Simulation summary

formula & case & theory & calculated smallest direct gap [eV] & experiment \\
\hline
cubic perovskite BTO & optimized from Pm-3m input geometry & GW (G0W0 from LDA) & 3.262 & band gap 3.41 eV (thermal gap from high-temperature equilibrium conductivity (above 600 C), conductivity minimum vs PO2) \\